When RbOH (Cmcm) is calculated with optB86b-vdW, the hole mass (harmonic mean over directions) is 1.926 m_e.
We ran DFT (PBE) on a 2D form of Ge2InS5Sb (+3.6% biaxial strain in its plane) (remark: doubtful) and found that its hole mass (harmonic mean over directions) is 0.605 m_e.
When double perovskite AlO6SbSr2 (+0.75% uniaxial strain along [110]) is calculated with DFT (PBE) (remark: doubtful), the hole mass (harmonic mean over directions) is 0.955 m_e.
When CdZn2In2O6 (R3m) (-1.6% biaxial strain in the (11-20) plane) is calculated with DFT (PBEsol), the hole mass (harmonic mean over directions) is 1.081 m_e, the energy relative to the unstrained cell is 3.744 meV/atom and the mean in-plane stress, positive in tension is -2.586 GPa.
We ran DFT (PBEsol) on ordered Hf0.75Ti0.25O2 (I-42m) and found that its hole mass (harmonic mean over directions) is 1.579 m_e.
We ran DFT (PBEsol) on ordered Hf0.25Zr0.75O2 (Cmmm) (remark: doubtful) and found that its hole mass (harmonic mean over directions) is 0.700 m_e.
We ran DFT (PBE) on F2HY (P4/mmm) (remark: doubtful) and found that its hole mass (harmonic mean over directions) is 0.808 m_e.
We ran r2SCAN+D3(BJ) on cubic F6K2Si (Fm-3m) (-1.6% uniaxial strain along [001]) (remark: doubtful) and found that its hole mass (harmonic mean over directions) is 6.256 m_e.
When a 2D form of ordered Hf0.6Zr0.4S2 (+1% uniaxial strain along a shortest lattice vector) is calculated with DFT (r2SCAN), the hole mass (harmonic mean over directions) is 0.279 m_e, the energy relative to the unstrained cell is 0.911 meV/atom and the uniaxial stress, positive in tension is 0.812 N/m.
We ran WC on Al3As2Sb (Cm) and found that its hole mass (harmonic mean over directions) is 0.212 m_e.
We ran DFT (PBE) on BiO6Pb2Ta (Amm2) and found that its hole mass (harmonic mean over directions) is 0.687 m_e.
When Cd3MgS3Se (P3m1) is calculated with DFT (PBEsol), the hole mass (harmonic mean over directions) is 0.366 m_e.